α-quartz SiO2, (As_Si–H_i) defect complex, charge -1, spin 1/2, about C1 symmetry, nucleus: As with 3 O at 1.87 to 1.98 Å, part of the defect and with the most spin | PBEsol on HSE06 geometries (remark: this charge is never the stable one; the isotropic part lacks core polarization; in a test radical the isotropic part was over 25% off the all-electron value) | A_iso(⁷⁵As) 67.9 MHz | b(⁷⁵As) (anisotropic hf term, A∥ = a + 2b) 268 MHz
(CH3)3CNH2 on the (111) surface of rhodium | rev-vdW-DF2 | change in zero-point energy upon adsorption 0.03 eV | net charge of the adsorbed species by Bader analysis 0.18 e | adsorption-induced work function change at a coverage of one adsorbate per 1.01 nm² -1.31 eV | wavenumber of the stiffest harmonic adsorbate mode 3338 cm⁻¹
hydroxylated α-Al2O3(0001) surface with 15.3 bridging OH groups per nm², band of the bend of OH bonded to two Al and Mo (mixed with the bend of OH bonded to two Al; the 4th highest in wavenumber of 4 such; one mode per cell) at the reacting site after the step O-H* + MoOCl4 → O-MoOCl3* + HCl, cell area 1.4 nm² | r2SCAN+rVV10 (remark: such values missed their lab check in r2SCAN+rVV10; the product may have lower forms; less sure, as it couples to atoms that were held) | harmonic vibrational frequency 793 cm⁻¹
amorphous InGaZnO4 of low density (5.24 g/cm³), O atom (bonded to 1 In and 2 Ga; 2.66 Å from the defect) at interstitial H (charge -1; as H on metal; nearest metals Ga at 1.6 Å, In at 2.0 Å, Ga at 2.9 Å, Ga at 3.1 Å and Ga at 3.1 Å) | LAK on r2SCAN geometries (remark: such values missed their lab check; a learned potential made the glass; usually not the lowest form at this charge) | ¹⁷O NMR quadrupolar coupling parameter C_Q 4.89 MHz
clean Mo(110), reaction Mo(PhEt)2 → Mo(PhEt)* + PhEt* (Mo(PhEt)2 = bis(ethylbenzene)molybdenum) at a full inhibitor layer of butanethiol (bound by BuSH → C4H9S* + ½ H2; 5.9 per nm²), less one molecule per cell,, 1.54 nm² supercell | r2SCAN+rVV10 (remark: not checked against measurements; a structure isn't fully relaxed; from a constrained structure, not a true saddle; the inhibitors move aside, over an unknown barrier) | apparent activation energy relative to the separated reactants 8.10 eV | ΔETS, inhibited minus uninhibited surface, each at its best site 11.36 eV
silicon (100)-(2×1) whose dimers each hold one OH and one hydrogen, with all OH on the same side of the row, etch step (*Si)2(*SiH)Si(OH) + HCl(g) → (*Si)2(*SiH)SiCl + H2O(g) (HCl replacing OH), 1.18 nm² surface cell | transition-state theory on HSE06-D3(BJ)//r2SCAN+rVV10 (remark: r2SCAN+rVV10 missed its lab check on barriers) | log10 of the rate of passing over the activation barrier in s⁻¹ per available site, gas reactant at 1 Torr, 25 °C -1.2 | log10 of the rate of passing over the activation barrier in s⁻¹ per available site, gas reactant at 1 Torr, 250 °C 0.2 | log10 of the rate of passing over the activation barrier in s⁻¹ per available site, gas reactant at 1 Torr, 600 °C 1.0 | log10 of the rate constant (s⁻¹) from the adsorbed state at 25 °C 0.9 | log10 of the rate constant (s⁻¹) from the adsorbed state at 250 °C 5.8 | log10 of the rate constant (s⁻¹) from the adsorbed state at 600 °C 8.4
amorphous Si3N4 with 4.3 NH2 and 4.3 NH per nm², with adsorbed N2, molecularly adsorbed at 0.86 per nm² | rev-vdW-DF2//r2SCAN+rVV10 (remark: not checked against measurements; one small patch, and a learned potential made the glass; the surface is metastable, as it has a lower form) | E_ads (negative for stable adsorption) -0.16 eV
reaction Ni(EtCp)2* + H* → Ni(EtCp)* + EtCpH* on Al/Ni-terminated NiAl(110), EtCpH: 1-ethylcyclopentadiene | rev-vdW-DF2 (remark: this method missed its lab check; the path may rise further; only an estimate, as no saddle converged) | Ea relative to separately adsorbed reactants 1.14 eV
monoclinic (P21/c) HfO2, clamped to the polar phase's (101) plane at +1% biaxial strain, in its own lowest orientation | HSE06 on r2SCAN+rVV10 geometries (remark: not checked against measurements; the monoclinic phase is strongly distorted) | top of the occupied states relative to that of the polar orthorhombic Pca2_1 film, anion-aligned -0.24 eV | E_CBM − E_CBM(polar Pca21 film), aligned at the anions 0.07 eV
C6H6 on the (10-11) surface of ruthenium | r2SCAN+rVV10//rev-vdW-DF2 (remark: the same calculation in rev-vdW-DF2 missed its lab check on binding energies) | Gibbs adsorption energy within the harmonic approximation at 200 °C and 10 Pa -1.85 eV | Gibbs adsorption energy within the harmonic approximation at 300 °C and 10 Pa -1.59 eV | Gibbs adsorption energy within the harmonic approximation at 400 °C and 10 Pa -1.32 eV
the reaction BC* → B* + C* on Al/Sc-terminated Al3Sc(111) | RPBE//rev-vdW-DF2 (remark: not checked against measurements; the surface itself rearranges; an adsorbed atom has sunk below the surface) | reaction energy at infinite separation of the adsorbed species 0.42 eV
10-cation-layer free-standing (11-20) slab of hexagonal wurtzite GaN (P63mc), after adsorption of 3 H2O per 29 Å² on each of the two surfaces | PBEsol on r2SCAN+rVV10 geometries (remark: not checked against measurements; some molecules are loosely bound and turn easily; sensitive to the arrangement of H) | magnitude of the vacuum-level offset between the two faces 0.12 eV